a 5-atom Pt cluster on bare β-Si3N4(0001) (lowest flat-lying form) was studied in r²SCAN+rVV10 (remark: the surface is metastable, as it has a lower form), where its shortest Pt-Pt distance within the cluster equals 2.59 Å, its shortest distance to a surface N atom equals 1.96 Å, its net Bader charge on the cluster equals -1.45 e, its net Hirshfeld spin moment on the cluster equals 0.0 μB and its adhesion energy against the free cluster frozen in this shape (positive if bound) equals 18.93 eV.

graphene-supported Pt_4 cluster (lowest-energy 3D or upright configuration) was studied in r²SCAN+rVV10, where its shortest Pt-Pt distance within the cluster equals 2.51 Å, its shortest distance to a surface C atom equals 2.22 Å, its net Bader charge on the cluster equals 0.15 e, its net Hirshfeld spin moment on the cluster equals 2.0 μB and its adhesion energy against the free cluster frozen in this shape (positive if bound) equals 2.18 eV.

Within GGA-PBEsol, Pt_4 on clean tetragonal W₂N(001) (β-Mo₂N structure) (lowest-energy 3D or upright configuration) (remark: the surface is metastable, as it has a lower form) is found to have a shortest Pt-Pt distance within the cluster of 2.45 Å, a shortest distance to a surface W atom of 2.55 Å, a net Bader charge on the cluster of -1.86 e, a net Hirshfeld spin moment on the cluster of 0.0 μB and an adhesion energy against the free cluster frozen in this shape (positive if bound) of 12.61 eV.

Within GGA-PBEsol, platinum cluster (n = 6) on a bare TaN(100) substrate in the distorted cubic phase (lowest-energy 3D or upright configuration) (remark: the thin slab's layers came apart, and that gain counts as binding; a soft, vacancy-free slab, unlike the real crystal) is found to have a shortest Pt-Pt distance within the cluster of 2.58 Å, a shortest distance to a surface Ta atom of 2.42 Å, a net Bader charge on the cluster of -2.77 e, a net Hirshfeld spin moment on the cluster of 0.0 μB and an adhesion energy against the free cluster frozen in this shape (positive if bound) of 14.33 eV.

Within r²SCAN+rVV10, a 6-atom Pt cluster on CH₃-terminated Si(111), with one CH₃ per top-layer Si atom (lowest-energy 3D or upright configuration) is found to have a shortest Pt-Pt distance within the cluster of 2.48 Å, a shortest distance to a surface H atom of 1.77 Å, a net Bader charge on the cluster of -0.19 e, a net Hirshfeld spin moment on the cluster of 1.9 μB and an adhesion energy against the free cluster frozen in this shape (positive if bound) of 2.27 eV.

Within r²SCAN+rVV10, the α-Al₂O₃(0001)-supported Pt_2 cluster (bare support) (most stable isomer lying flat on the surface) (remark: the flat form isn't level) is found to have a shortest Pt-Pt distance within the cluster of 2.40 Å, a shortest distance to a surface O atom of 2.17 Å, a net Bader charge on the cluster of -0.34 e, a net Hirshfeld spin moment on the cluster of 1.7 μB and an adhesion energy against the free cluster frozen in this shape (positive if bound) of 3.27 eV.

Pt_5 cluster adsorbed on a freestanding MoS₂ monolayer with a top-side S vacancy concentration of 1/16 (most stable isomer lying flat on the surface) was studied in r²SCAN+rVV10 (remark: the flat form isn't level), where its shortest Pt-Pt distance within the cluster equals 2.55 Å, its shortest distance to a surface S atom equals 2.21 Å, its net Bader charge on the cluster equals -0.37 e, its net Hirshfeld spin moment on the cluster equals 1.4 μB and its adhesion energy against the free cluster frozen in this shape (positive if bound) equals 7.69 eV.

adsorbed Pt cluster of size n = 4 on Co(0001) (lowest-energy 3D or upright configuration) was studied in RPBE, where its shortest Pt-Pt distance within the cluster equals 2.61 Å, its shortest distance to a surface Co atom equals 2.44 Å, its net Bader charge on the cluster equals -1.17 e, its net Hirshfeld spin moment on the cluster equals 1.7 μB and its adhesion energy against the free cluster frozen in this shape (positive if bound) equals 8.35 eV.

a 2-atom Pt cluster on TiN(111), with a full layer of F in the places of the next N (lowest form found, including any reaction with the surface) was studied in r²SCAN+rVV10 (remark: may include a change of the surface itself; it reacts with the surface, and a lower structure may well be missing; an idealized termination), where its shortest Pt-Pt distance within the cluster equals 2.59 Å, its shortest distance to a surface Ti atom equals 2.19 Å, its net Bader charge on the cluster equals -1.53 e, its net Hirshfeld spin moment on the cluster equals 0.0 μB and its adhesion energy against the free cluster frozen in this shape (positive if bound) equals 5.94 eV.

Within r²SCAN+rVV10, Pt_4 on single-layer WS₂ (most stable isomer lying flat on the surface) is found to have a shortest Pt-Pt distance within the cluster of 2.58 Å, a shortest distance to a surface S atom of 2.18 Å, a net Bader charge on the cluster of -0.05 e, a net Hirshfeld spin moment on the cluster of 1.5 μB and an adhesion energy against the free cluster frozen in this shape (positive if bound) of 3.67 eV.

Within r²SCAN+rVV10, a 6-atom Pt cluster on Ir(111) (lowest flat-lying form) is found to have a shortest Pt-Pt distance within the cluster of 2.65 Å, a shortest distance to a surface Ir atom of 2.60 Å, a net Bader charge on the cluster of -0.70 e, a net Hirshfeld spin moment on the cluster of 0.0 μB and an adhesion energy against the free cluster frozen in this shape (positive if bound) of 15.98 eV.

Within GGA-PBEsol, a 6-atom Pt cluster on bare β-Mo₂N(001) (lowest-energy 3D or upright configuration) is found to have a shortest Pt-Pt distance within the cluster of 2.54 Å, a shortest distance to a surface N atom of 2.10 Å, a net Bader charge on the cluster of -2.80 e, a net Hirshfeld spin moment on the cluster of 0.0 μB and an adhesion energy against the free cluster frozen in this shape (positive if bound) of 21.51 eV.

Within r²SCAN+rVV10, adsorbed Pt cluster of size n = 4 on Cu(111) (lowest-energy 3D or upright configuration) (remark: the heaped form may be barely stable, or a saddle) is found to have a shortest Pt-Pt distance within the cluster of 2.54 Å, a shortest distance to a surface Cu atom of 2.44 Å, a net Bader charge on the cluster of -0.89 e, a net Hirshfeld spin moment on the cluster of 1.7 μB and an adhesion energy against the free cluster frozen in this shape (positive if bound) of 8.86 eV.

Pt ad-cluster of 4 atoms on Pt(111) (most stable isomer lying flat on the surface) was studied in r²SCAN+rVV10 (remark: the program warned about an electronic state), where its shortest Pt-Pt distance within the cluster equals 2.53 Å, its shortest distance to a surface Pt atom equals 2.55 Å, its net Bader charge on the cluster equals -0.19 e, its net Hirshfeld spin moment on the cluster equals 0.0 μB and its adhesion energy against the free cluster frozen in this shape (positive if bound) equals 11.24 eV.

a 2-atom Pt cluster on Mo(110) (lowest heaped or upright form) was studied in r²SCAN+rVV10, where its shortest Pt-Pt distance within the cluster equals 2.33 Å, its shortest distance to a surface Mo atom equals 2.49 Å, its net Bader charge on the cluster equals -1.04 e, its net Hirshfeld spin moment on the cluster equals 0.0 μB and its adhesion energy against the free cluster frozen in this shape (positive if bound) equals 5.93 eV.

Pt_6 supported on the 0.25 ML (2×2) phase of hcp-bound O on Ru(0001) (most stable isomer lying flat on the surface) was studied in r²SCAN+rVV10 (remark: the program warned about an electronic state; the slab's magnetism may be an artefact), where its shortest Pt-Pt distance within the cluster equals 2.56 Å, its shortest distance to a surface Ru atom equals 2.59 Å, its net Bader charge on the cluster equals -1.08 e, its net Hirshfeld spin moment on the cluster equals 0.0 μB and its adhesion energy against the free cluster frozen in this shape (positive if bound) equals 15.81 eV.